DFT results

| formula | space group | system | functional | surface energy σ [J/m^2] |
|---|---|---|---|---|
| olivine FeO<sub>4</sub>P(010) | No. 62 | top layer O, then FePO<sub>2</sub> | r²SCAN+U | 0.44 |